{"compound": "Sr2FeVO6", "space_group": "P4/mmm", "system": "under an applied pressure of 16 GPa", "method": "LDA", "net magnetic moment [μB per atom]": 0.25}